Simulation summary

* scandium molybdenum nitride ScMoN3 (No. 40), at the lattice parameters of YMoN3: HSEsol calculated smallest valence-to-conduction band gap at the same k-point 1.474 eV
* intermetallic ScRhZn4 (No. 216), +1.2% [001] uniaxial strain: sX-LDA calculated smallest valence-to-conduction band gap at the same k-point 0.624 eV